Al7N2P2As3 in Cm / r²SCAN+rVV10 / hole eff. mass (directional harmonic avg.) 0.420 m_e
MgAlInHfO6 in R3 / HSE06+BSE / RI at 589 nm (incl. excitons) 1.968
Mg3TiRh4 in P4/mmm, +3.6% strain along [001], no Poisson relaxation / PBEsol (remark: doubtful) / E(ε) − E(0) 10.38 meV/atom
COS in R3m, at 1.5 GPa / GW (G0W0@r²SCAN) / calculated energy gap 8.25 eV
TaSiGe in P3_112 / r2SCAN / volume per atom 15.2 Å³/atom
VAu in P4/mmm / PBEsol+DMFT (remark: not the ground state) / maximum dynamically screened moment of a d shell in the paramagnetic state 1.088 μB / highest instantaneous on-site magnetic moment of the d electrons 2.259 μB / quasiparticle mass enhancement 2.024
ordered InAs0.5SbP2.5 in I-4m2 / OFR2 / volume per atom 24.0 Å³/atom
InSb in Pmna, uniaxial strain ∥ [001]: +1.5% / PET-MAD-S 1.6 (machine-learned potential) / E(ε) − E(0) 1.075 meV/atom / tension-positive uniaxial stress 0.830 GPa
Ru2PdNiSiGe3 in Pm / HSE06 / N(E) within ~0.4 eV of E_F 0.211 states/eV per atom
Rb2GeSb2 in Ibam / rVV10 (remark: doubtful: it includes the strain energy of another functional's geometry) / enthalpy of formation -0.31 eV atom⁻¹
Pd6AuPt in P4/mmm / HSE06 / calculated energy gap 0.00 eV
Ca2MgAg4Al3 in P-4m2, on the lattice of Ca2MgAg4Ga3 / r2SCAN / bulk modulus 61 GPa